Computed values

r²SCAN ΔSCF on HSE06 geometries run on (001) silicon with a nitrided SiO₂ dielectric, Si atom (bonded to 1 O at 1.68 Å and 3 Si at 2.32 to 2.36 Å; 1.2 Å into the Si from the interface) in a stack (remark: atoms' shifts narrowly missed their lab check; one small model of the interface; the frozen core made Si's shifts 12% too large in test molecules) finished: Si 2p core-level shift with respect to the mean binding energy in the silicon interior = 0.80 eV